1. Br6Ca2Pb (P-3m1, #164): SevenNet-0 (machine-learned potential) elastic constant C44 17.93 GPa